Simulation summary

| Formula | Case | Method | Remark | Absolute IR intensity A per cell (E ∥ surface, both directions summed) [km/mol] |
|---|---|---|---|---|
| α-cristobalite SiO2(101) surface with 4.9 single silanol groups per nm² | band of the torsion of OH bonded to Si (one mode per cell) at the reacting site after the step O-HfCl3* + N2H4 → O-HfCl2(NHNH2)* + HCl (earlier: HfCl4 binds at O-H and loses Cl as HCl), 1.6 nm² surface cell | PBEsol | not checked against measurements; another conformer than in r2SCAN+rVV10; the product may have lower forms; rough, from few k-points | 77 |